Computed values

Al(N(CH₃)₂)2I adsorbed on Al-terminated D0₂₃-ZrAl₃(110)
functional: detailed balance with unit sticking on optB88-vdW//rev-vdW-DF2
remark: the same calculation in rev-vdW-DF2 missed its lab check on binding energies; some starts fell apart, so it may be short-lived
log10 of the desorption rate constant in s⁻¹ at 200 °C: -12.1
log10 of the desorption rate constant in s⁻¹ at 300 °C: -6.5
log10 of the desorption rate constant in s⁻¹ at 400 °C: -2.6